Computed values

Cu3Ba2LuO6 in P4/mmm, tetragonal, (101) surface plane, film thickness 7.2 Å
functional: DFT-PBEsol
vacuum work function: 3.37 eV

SnSe2, Bi substitutional on Sn (BiSn) in a sheet, 25% Bi doping
functional: DFT (LDA)
vacuum work function: 5.80 eV

PbTaPCl in P3m1, trigonal, sheet, 3L
functional: PBE+D3(BJ)
remark: doubtful
vacuum work function: 3.78 eV

NiPtTi2Si2 in Pmn21, orthorhombic, (100) surface plane, film thickness 7.4 Å
functional: DFT-PBEsol
vacuum work function: 4.60 eV

MnCrSe2 in P-3m1, trigonal, (10-10) surface plane, film thickness 13.2 Å
functional: DFT-PBE
remark: not the ground state
vacuum work function: 4.67 eV

SbTaSe4, sheet
functional: DFT (r2SCAN)
vacuum work function: 5.49 eV

InHg2 in I4/mmm, tetragonal, (100) surface plane, film thickness 5.5 Å
functional: PBE+D3
vacuum work function: 3.73 eV

orthorhombic SnAg3, (100) surface plane, film thickness 4.8 Å
functional: PBE+D3
vacuum work function: 4.36 eV

NiCoGeSi in Pmm2, orthorhombic, (110) surface plane, film thickness 6.8 Å
functional: DFT-PBE
vacuum work function: 4.68 eV

NiCo2Si6 in Immm, orthorhombic, (100) surface plane, film thickness 5.6 Å
functional: DFT-PBEsol
vacuum work function: 4.95 eV

NiCoSi4 in C2/m, monoclinic, (001) surface plane, film thickness 12.9 Å
functional: DFT (LDA)
vacuum work function: 5.15 eV

Ga2Ca in P63/mmc, hexagonal, (10-10) surface plane, film thickness 15.7 Å
functional: DFT (LDA)
vacuum work function: 4.64 eV